At the HSE06 level, LaPd in Cmcm (remark: not checked against measurements) shows a ballistic conductance per area (across the (111) plane) of 0.628 ×10¹⁵ S/m² and a ballistic conductance per area (mean over all planes) of 0.581 ×10¹⁵ S/m².
According to HSE06, B4Nb3 in Immm (r2SCAN-relaxed structure, a < b < c) has a ballistic conductance per area (across the (111) plane) of 0.720 ×10¹⁵ S/m².
At the r²SCAN + SOC level, AlSiY in Cmcm (r2SCAN-optimized geometry with lattice parameters a < c < b) shows a ballistic conductance per area (across the (111) plane) of 0.435 ×10¹⁵ S/m².
At the HSE06 level, Ca2Hg in Pnma (r2SCAN structure, axes b < a < c) shows a ballistic conductance per area (across the (001) plane) of 0.268 ×10¹⁵ S/m², a ballistic conductance per area (across the (100) plane) of 0.294 ×10¹⁵ S/m², a ballistic conductance per area (across the (010) plane) of 0.444 ×10¹⁵ S/m², a ballistic conductance per area (across the (110) plane) of 0.417 ×10¹⁵ S/m², a ballistic conductance per area (across the (101) plane) of 0.290 ×10¹⁵ S/m² and a ballistic conductance per area (across the (011) plane) of 0.420 ×10¹⁵ S/m².
At the PBEsol level, Pt11Zr9 in I4/m (geometry optimized at the r²SCAN level) shows a ballistic conductance per area (across the (001) plane) of 0.376 ×10¹⁵ S/m², a ballistic conductance per area (across the (100) plane) of 0.320 ×10¹⁵ S/m², a ballistic conductance per area (across the (110) plane) of 0.317 ×10¹⁵ S/m², a ballistic conductance per area (across the (101) plane) of 0.361 ×10¹⁵ S/m² and a ballistic conductance per area (across the (111) plane) of 0.352 ×10¹⁵ S/m².
At the LAK level, Ge2LiSr in Pnma (r2SCAN-relaxed structure, b < a < c) shows a ballistic conductance per area (across the (001) plane) of 0.103 ×10¹⁵ S/m², a ballistic conductance per area (across the (100) plane) of 0.280 ×10¹⁵ S/m², a ballistic conductance per area (across the (010) plane) of 0.309 ×10¹⁵ S/m², a ballistic conductance per area (across the (110) plane) of 0.282 ×10¹⁵ S/m², a ballistic conductance per area (across the (101) plane) of 0.244 ×10¹⁵ S/m² and a ballistic conductance per area (across the (011) plane) of 0.290 ×10¹⁵ S/m².
According to HSE06, CaPtGe2 in Immm (r2SCAN structure, axes a < b < c) has a ballistic conductance per area (across the (111) plane) of 0.385 ×10¹⁵ S/m².
At the HSE06 level, SrPtSn in Pnma (r2SCAN structure, axes b < a < c) shows a ballistic conductance per area (across the (001) plane) of 0.310 ×10¹⁵ S/m², a ballistic conductance per area (across the (100) plane) of 0.250 ×10¹⁵ S/m², a ballistic conductance per area (across the (010) plane) of 0.340 ×10¹⁵ S/m², a ballistic conductance per area (across the (110) plane) of 0.320 ×10¹⁵ S/m², a ballistic conductance per area (across the (101) plane) of 0.298 ×10¹⁵ S/m² and a ballistic conductance per area (across the (011) plane) of 0.348 ×10¹⁵ S/m².
According to HSE06, Bi3Sr2 in Pnna (structure relaxed with r2SCAN, axes chosen so that a > b > c) (remark: without dispersion, so weakly bound layers or chains may lie too far apart) has a ballistic conductance per area (across the (111) plane) of 0.190 ×10¹⁵ S/m².
At the r2SCAN level, L12 lanthanum tristannide in Pm-3m (remark: not checked against measurements; the lattice has imaginary phonons at 295 K in one or more functionals) shows a ballistic conductance per area (across the (001) plane) of 0.793 ×10¹⁵ S/m², a ballistic conductance per area (across the (110) plane) of 0.774 ×10¹⁵ S/m², a ballistic conductance per area (across the (111) plane) of 0.770 ×10¹⁵ S/m² and a ballistic conductance per area (mean over all planes) of 0.785 ×10¹⁵ S/m².
At the HSE06 level, NiAs-type CuSn in P63/mmc (remark: not checked against measurements) shows a ballistic conductance per area (across the (0001) plane) of 0.811 ×10¹⁵ S/m², a ballistic conductance per area (across the (10-10) plane) of 0.850 ×10¹⁵ S/m², a ballistic conductance per area (across the (11-20) plane) of 0.852 ×10¹⁵ S/m², a ballistic conductance per area (across the (10-11) plane) of 0.823 ×10¹⁵ S/m² and a ballistic conductance per area (mean over all planes) of 0.823 ×10¹⁵ S/m².
According to r²SCAN + SOC, Bi2Cu2O4Se2Y in I4/mmm (geometry optimized at the r²SCAN level) has a ballistic conductance per area (across the (001) plane) of 0.0278 ×10¹⁵ S/m², a ballistic conductance per area (across the (100) plane) of 0.202 ×10¹⁵ S/m², a ballistic conductance per area (across the (110) plane) of 0.189 ×10¹⁵ S/m², a ballistic conductance per area (across the (101) plane) of 0.199 ×10¹⁵ S/m² and a ballistic conductance per area (across the (111) plane) of 0.188 ×10¹⁵ S/m².
According to r2SCAN, GaNiZr in P-62m (remark: not checked against measurements; the lattice has imaginary phonons at 295 K in one or more functionals) has a ballistic conductance per area (across the (0001) plane) of 0.572 ×10¹⁵ S/m², a ballistic conductance per area (across the (10-10) plane) of 0.0845 ×10¹⁵ S/m², a ballistic conductance per area (across the (11-20) plane) of 0.0855 ×10¹⁵ S/m², a ballistic conductance per area (across the (10-11) plane) of 0.495 ×10¹⁵ S/m² and a ballistic conductance per area (mean over all planes) of 0.298 ×10¹⁵ S/m².
According to HSE06, Sc5Sn3 in P63/mcm (geometry optimized at the r²SCAN level) has a ballistic conductance per area (across the (0001) plane) of 0.220 ×10¹⁵ S/m², a ballistic conductance per area (across the (10-10) plane) of 0.188 ×10¹⁵ S/m², a ballistic conductance per area (across the (11-20) plane) of 0.187 ×10¹⁵ S/m² and a ballistic conductance per area (across the (10-11) plane) of 0.212 ×10¹⁵ S/m².
At the PBEsol level, CaIn in Pm-3m (geometry optimized at the r²SCAN level) (remark: the lattice has imaginary phonons at 295 K in one or more functionals) shows a ballistic conductance per area (across the (001) plane) of 0.514 ×10¹⁵ S/m², a ballistic conductance per area (across the (110) plane) of 0.625 ×10¹⁵ S/m² and a ballistic conductance per area (across the (111) plane) of 0.684 ×10¹⁵ S/m².
According to LAK, CoGa3 in P42/mnm (r2SCAN structure) has a ballistic conductance per area (across the (001) plane) of 0.236 ×10¹⁵ S/m², a ballistic conductance per area (across the (100) plane) of 0.220 ×10¹⁵ S/m², a ballistic conductance per area (across the (110) plane) of 0.207 ×10¹⁵ S/m², a ballistic conductance per area (across the (101) plane) of 0.216 ×10¹⁵ S/m² and a ballistic conductance per area (across the (111) plane) of 0.217 ×10¹⁵ S/m².
At the PBEsol level, beta-molybdenum monoboride in Cmcm (remark: not checked against measurements) shows a ballistic conductance per area (across the (111) plane) of 1.07 ×10¹⁵ S/m² and a ballistic conductance per area (mean over all planes) of 1.06 ×10¹⁵ S/m².
According to PBEsol, low-temperature covellite (copper(II) sulfide) (r2SCAN-relaxed structure, a < b < c) has a ballistic conductance per area (across the (111) plane) of 0.412 ×10¹⁵ S/m².
At the HSE06 level, CaPdIn2 in Cmcm (r2SCAN structure, axes a < c < b) shows a ballistic conductance per area (across the (001) plane) of 0.535 ×10¹⁵ S/m², a ballistic conductance per area (across the (100) plane) of 0.475 ×10¹⁵ S/m², a ballistic conductance per area (across the (010) plane) of 0.386 ×10¹⁵ S/m², a ballistic conductance per area (across the (110) plane) of 0.467 ×10¹⁵ S/m², a ballistic conductance per area (across the (101) plane) of 0.489 ×10¹⁵ S/m² and a ballistic conductance per area (across the (011) plane) of 0.499 ×10¹⁵ S/m².
At the r²SCAN + SOC level, antiperovskite AlLa3N in Pm-3m (geometry optimized at the r²SCAN level) (remark: without dispersion, so weakly bound layers or chains may lie too far apart) shows a ballistic conductance per area (across the (001) plane) of 0.313 ×10¹⁵ S/m², a ballistic conductance per area (across the (110) plane) of 0.327 ×10¹⁵ S/m² and a ballistic conductance per area (across the (111) plane) of 0.336 ×10¹⁵ S/m².
At the HSE06 level, Cu2LaMg in P63/mmc (geometry optimized at the r²SCAN level) shows a ballistic conductance per area (across the (0001) plane) of 0.360 ×10¹⁵ S/m², a ballistic conductance per area (across the (10-10) plane) of 0.650 ×10¹⁵ S/m², a ballistic conductance per area (across the (11-20) plane) of 0.654 ×10¹⁵ S/m² and a ballistic conductance per area (across the (10-11) plane) of 0.624 ×10¹⁵ S/m².
At the LAK level, Bi3Sr4 in I-43d (geometry optimized at the r²SCAN level) (remark: without dispersion, so weakly bound layers or chains may lie too far apart) shows a ballistic conductance per area (across the (001) plane) of 0.186 ×10¹⁵ S/m², a ballistic conductance per area (across the (110) plane) of 0.180 ×10¹⁵ S/m² and a ballistic conductance per area (across the (111) plane) of 0.179 ×10¹⁵ S/m².
At the r²SCAN + SOC level, LaNiSn2 in Cmcm (r2SCAN-optimized geometry with lattice parameters a < c < b) shows a ballistic conductance per area (across the (001) plane) of 0.452 ×10¹⁵ S/m², a ballistic conductance per area (across the (100) plane) of 0.429 ×10¹⁵ S/m², a ballistic conductance per area (across the (010) plane) of 0.331 ×10¹⁵ S/m², a ballistic conductance per area (across the (110) plane) of 0.427 ×10¹⁵ S/m², a ballistic conductance per area (across the (101) plane) of 0.435 ×10¹⁵ S/m² and a ballistic conductance per area (across the (011) plane) of 0.450 ×10¹⁵ S/m².
According to LAK, RuSiY in Pnma (r2SCAN-relaxed structure, b < a < c) has a ballistic conductance per area (across the (111) plane) of 0.482 ×10¹⁵ S/m².